Calculated properties

SiSSe (P3m1) | DFT (LDA) | hole effective mass (harmonic mean over directions): 0.554 m_e
half-Heusler MnCoSb | DFT-PBEsol | total magnetic moment per atom: 1.1 Bohr magnetons per atom; vs experiment: saturation moment per atom 1.33 μB (C1b)
Ca3Ga (Fm-3m), at 2 GPa | DFT-PBEsol | electronic density of states near the Fermi level (within about 0.2 eV): 0.721 states/eV per atom | avg. Fermi velocity vF: 3.575 10⁵ m/s
LiNbO3 (P21/c), -3% uniaxial strain along [010] | DFT-PBEsol | strain-induced change in total energy: 3.542 meV atom⁻¹ | axial stress under uniaxial loading (tensile positive): -2.944 GPa